First-principles data

P63/mmc C(0001) on P-62m TaN(11-20) was studied in r²SCAN+rVV10, where its work of separation W_sep equals 0.46 J m-2.

Fm-3m CaO(100) on P-3m1 Sm2O2S(0001) was studied in r²SCAN+rVV10, where its work of separation W_sep equals 1.02 J m-2, its shortest nearest-neighbor distance across the interface equals 2.33 Å and its interfacial dipole energy equals -1.13 eV.

a film of Ta2AlC(0001) on Ag2BaSnS4(010) was studied in r²SCAN+rVV10 (remark: this method failed a lab check: work of separation), where its work of separation W_sep equals 2.84 J m-2.

a film of InPO4(010) on PdSe(110) was studied in r²SCAN+rVV10, where its work of separation W_sep equals 0.66 J m-2, its shortest nearest-neighbor distance across the interface equals 2.09 Å and its interfacial dipole energy equals 1.62 eV.

P4132 Nb3Al2C(100) on Fm-3m Co(100) was studied in r²SCAN+rVV10, where its work of separation W_sep equals 3.98 J m-2, its shortest nearest-neighbor distance across the interface equals 1.94 Å and its ΔΦ (film relative to the substrate) equals -0.29 eV.

Within r²SCAN+rVV10, a film of Ta2Te3(20-1) on SrSb2O6(10-12) (remark: this method failed a lab check: work of separation) is found to have a work of separation W_sep of 0.33 J m-2.

Within r²SCAN+rVV10, Pnnm CrB4(001) on R3m MoS2(0001) (remark: this method failed a lab check: work of separation) is found to have a work of separation W_sep of 0.81 J m-2.

a film of CuGaS2(110) on CuAlS2(110) was studied in r²SCAN+rVV10, where its ideal work of separation equals 1.49 J m-2, its distance between the closest film and substrate atoms equals 2.26 Å and its dipole at the interface equals -0.07 eV.